[HISS+SOC] MgCd5S6 [R3]: theoretical smallest direct gap = 2.987 eV
[HSE] CaPtWO6 [P312, trigonal]: theoretical smallest direct gap = 3.641 eV